DFT results

At the hybrid DFT (HSE06) level, a Be–H defect pair (Be_B–H_i) in c-BN (lowest-energy configuration for each charge state) (remark: the pair may not be bound; not checked against measurements) shows a change in formation energy at a hydrostatic volume change of -1.5% (charge -2, Fermi level at the valence band top) of 298 meV, a change in formation energy at a hydrostatic volume change of +1.5% (charge -2, Fermi level at the valence band top) of -298 meV, a change in formation energy at -2% biaxial strain in the (001) plane in the most favourable orientation (charge -2, Fermi level at the valence band top) of 369 meV, a change in formation energy at +2% biaxial strain in the (001) plane in the most favourable orientation (charge -2, Fermi level at the valence band top) of -1010 meV, a change in formation energy at -1% strain under uniaxial stress along [110] in the most favourable orientation (charge -2, Fermi level at the valence band top) of 20 meV and a change in formation energy at +1% strain under uniaxial stress along [110] in the most favourable orientation (charge -2, Fermi level at the valence band top) of -292 meV.
According to hybrid DFT (HSE06), a vacancy–F defect pair (Vac_Si–F_i) in 4H-SiC (lowest-energy configuration for each charge state) (remark: the spin is unsure; not checked against measurements) has a change in formation energy at a hydrostatic volume change of -1.5% (charge 0) of 160 meV, a change in formation energy at a hydrostatic volume change of +1.5% (charge 0) of -164 meV, a change in formation energy at -2% biaxial strain in the (001) plane (charge 0) of 248 meV, a change in formation energy at +2% biaxial strain in the (001) plane (charge 0) of -391 meV, a change in formation energy at -1% strain under uniaxial stress along [100] in the most favourable orientation (charge 0) of 64 meV and a change in formation energy at +1% strain under uniaxial stress along [100] in the most favourable orientation (charge 0) of -80 meV.
At the hybrid DFT (HSE06) level, Fe on Ga's site next to Li on Ga's site in wurtzite GaN (space group P63mc) (in its lowest form at each charge) (remark: not checked against measurements) shows a change in formation energy at a hydrostatic volume change of -1.5% (charge -2, Fermi level at the valence band top) of 46 meV, a change in formation energy at a hydrostatic volume change of +1.5% (charge -2, Fermi level at the valence band top) of -56 meV, a change in formation energy at -2% biaxial strain in the (001) plane (charge -2, Fermi level at the valence band top) of -31 meV, a change in formation energy at +2% biaxial strain in the (001) plane (charge -2, Fermi level at the valence band top) of -353 meV, a change in formation energy at -1% strain under uniaxial stress along [100] in the most favourable orientation (charge -2, Fermi level at the valence band top) of -77 meV and a change in formation energy at +1% strain under uniaxial stress along [100] in the most favourable orientation (charge -2, Fermi level at the valence band top) of -86 meV.
According to DFT (PBEsol), a substitutional Fe atom in Nb (space group Im-3m) (remark: this method makes the host too soft in shear; a doubtful electronic state; this method missed its lab check) has a change in formation energy at a hydrostatic volume change of -1.5% of -140 meV, a change in formation energy at a hydrostatic volume change of +1.5% of 135 meV, a change in formation energy at -1% strain under uniaxial stress along [100] of -31 meV and a change in formation energy at +1% strain under uniaxial stress along [100] of 26 meV.
At the hybrid DFT (HSE06) level, a Zn vacancy defect in cubic ZnSe (lowest-energy configuration for each charge state) (remark: not checked against measurements) shows a change in formation energy at a hydrostatic volume change of -1.5% (charge 0) of 0 meV, a change in formation energy at a hydrostatic volume change of +1.5% (charge 0) of -16 meV, a change in formation energy at -2% biaxial strain in the (001) plane in the most favourable orientation (charge 0) of -156 meV, a change in formation energy at +2% biaxial strain in the (001) plane in the most favourable orientation (charge 0) of -99 meV, a change in formation energy at -1% strain under uniaxial stress along [110] in the most favourable orientation (charge 0) of -60 meV and a change in formation energy at +1% strain under uniaxial stress along [110] in the most favourable orientation (charge 0) of -23 meV.
According to hybrid DFT (HSE06), a C–Sr defect pair (C_O–Sr_Hf) in HfO2 (space group Pca21) (lowest-energy configuration for each charge state) (remark: the supercell may bias an open shell's anisotropy; not checked against measurements) has a change in formation energy at a hydrostatic volume change of -1.5% (charge -1, Fermi level at the valence band top) of 353 meV, a change in formation energy at a hydrostatic volume change of +1.5% (charge -1, Fermi level at the valence band top) of -342 meV, a change in formation energy at -2% biaxial strain in the (001) plane (charge -1, Fermi level at the valence band top) of 453 meV, a change in formation energy at +2% biaxial strain in the (001) plane (charge -1, Fermi level at the valence band top) of -458 meV, a change in formation energy at -1% strain under uniaxial stress along [100] (charge -1, Fermi level at the valence band top) of 80 meV and a change in formation energy at +1% strain under uniaxial stress along [100] (charge -1, Fermi level at the valence band top) of -78 meV.
According to hybrid DFT (HSE06), a Mg–C defect pair (Mg_C–C_i) in cubic diamond (C) (lowest-energy configuration for each charge state) has a change in formation energy at a hydrostatic volume change of -1.5% (charge -1, Fermi level at the valence band top) of 855 meV, a change in formation energy at a hydrostatic volume change of +1.5% (charge -1, Fermi level at the valence band top) of -839 meV, a change in formation energy at -2% biaxial strain in the (001) plane in the most favourable orientation (charge -1, Fermi level at the valence band top) of 1027 meV, a change in formation energy at +2% biaxial strain in the (001) plane in the most favourable orientation (charge -1, Fermi level at the valence band top) of -2626 meV, a change in formation energy at -1% strain under uniaxial stress along [110] in the most favourable orientation (charge -1, Fermi level at the valence band top) of 177 meV and a change in formation energy at +1% strain under uniaxial stress along [110] in the most favourable orientation (charge -1, Fermi level at the valence band top) of -713 meV.
At the hybrid DFT (HSE06) level, an Y–Y defect pair (Y_Zr–Y_Zr) in monoclinic ZrO2 (lowest-energy configuration for each charge state) (remark: not checked against measurements) shows a change in formation energy at a hydrostatic volume change of -1.5% (charge 0) of 232 meV, a change in formation energy at a hydrostatic volume change of +1.5% (charge 0) of -222 meV, a change in formation energy at -2% biaxial strain in the (001) plane (charge 0) of 518 meV, a change in formation energy at +2% biaxial strain in the (001) plane (charge 0) of -539 meV, a change in formation energy at -1% strain under uniaxial stress along [100] (charge 0) of 114 meV and a change in formation energy at +1% strain under uniaxial stress along [100] (charge 0) of -121 meV.